First-principles data

* Mg3Au4Zn (P4/mmm): r2SCAN mean interband ε″ (800–2500 nm) 30
* Pd2AgZn2 (P4/mbm): r2SCAN mean interband ε″ (800–2500 nm) 26